rev-vdW-DF2 predicts that Co(tmeda)Cl2 adsorbed on Si-terminated CoSi2(111) precovered with 2.7 N(CH3)2 per nm² (1.49 nm² cell, tmeda: tetramethylethylenediamine) (remark: a bond is so stretched that an adsorbate may be little more than its pieces; includes a transfer of charge that depends on the cell, and is probably overstated) has a minimum bond length from adsorbed-species cobalt to surface silicon of 2.42 Å, a nearest-neighbor distance from adsorbate Co to surface Co of 2.58 Å, a minimum bond length from adsorbed-species chlorine to surface silicon of 2.25 Å, a C–N bond length in the adsorbate of 1.48 Å, a r(C–C) within the adsorbate of 1.52 Å and a Co–Cl bond length in the adsorbate of 2.51 Å.
rev-vdW-DF2 predicts that CoCl2 adsorbed on (100)-oriented, Co/Si-terminated CoSi after prior adsorption of 3.4 N(CH3)2 per nm² (periodic surface cell of 1.17 square nanometres) has a minimum bond length from adsorbed-species cobalt to surface silicon of 2.17 Å, a nearest-neighbor distance from adsorbate Co to surface Co of 2.54 Å, a minimum bond length from adsorbed-species chlorine to surface cobalt of 2.23 Å and a d_max(Co-Cl) within the adsorbate of 2.31 Å.